1. tetragonal ordered Ge0.5Si0.5C in P-4m2, (100) plane strained biaxially by -2%: PET-OMat-S+D3(BJ) (machine-learned potential) strain energy 13.99 meV atom⁻¹, average of the two in-plane principal stresses (tension taken as positive) -10.43 GPa
2. trigonal SrAlSiH in P3m1, -2.25% biaxial (0001) strain at constant perpendicular cell length: DFT-PBE strain energy 11.70 meV atom⁻¹, average of the two in-plane principal stresses (tension taken as positive) -4.559 GPa
3. trigonal ordered Mg0.5Zn0.5O in P3m1, under uniaxial strain of +4.5% in the [0001] direction: rigid-ion Morse (force field) strain energy 6.699 meV atom⁻¹, uniaxial stress σ (positive in tension) 4.583 GPa
4. rock-salt NaCl in Fm-3m, +1.6% uniaxial strain along [110]: PBE+D3(BJ) strain energy 0.637 meV atom⁻¹, uniaxial stress σ (positive in tension) 0.576 GPa
5. wurtzite InN, (0001) plane strained biaxially by +3.6%: DFT-PBE strain energy 27.88 meV atom⁻¹, average of the two in-plane principal stresses (tension taken as positive) 7.483 GPa
6. K3AuO in Pm-3m, -0.5% biaxial strain in the (001) plane: PBEsol+D3 strain energy 0.232 meV atom⁻¹, average of the two in-plane principal stresses (tension taken as positive) -0.280 GPa
7. face-centered cubic Pt, under uniaxial strain of -2.4% in the [110] direction: EAM (force field) strain energy 3.275 meV atom⁻¹, uniaxial stress σ (positive in tension) -3.048 GPa
8. B2NP in P3m1, -0.75% biaxial strain in the (0001) plane: DFT-PBEsol strain energy 1.802 meV atom⁻¹, average of the two in-plane principal stresses (tension taken as positive) -4.254 GPa
9. hexagonal YGa2 in P6/mmm, (0001) plane strained biaxially by +2.4%: PET-OMAD-S (machine-learned potential) strain energy 11.11 meV atom⁻¹, average of the two in-plane principal stresses (tension taken as positive) 3.020 GPa
10. tetragonal Ga2AlNAs2 in I-4m2, (001) plane strained biaxially by +2%: DFT-PBEsol strain energy 5.958 meV atom⁻¹, average of the two in-plane principal stresses (tension taken as positive) 2.555 GPa
11. zinc-blende ZnS in F-43m, +0.5% uniaxial strain along [111]: AM05 strain energy 0.178 meV atom⁻¹, uniaxial stress σ (positive in tension) 0.548 GPa
12. D022 TiAl3 in I4/mmm, under uniaxial strain of +2% in the [110] direction: EAM (force field) (remark: doubtful: it relaxed to a cell whose proportions differ from the given one's by over 8%) strain energy 2.714 meV atom⁻¹, uniaxial stress σ (positive in tension) 2.462 GPa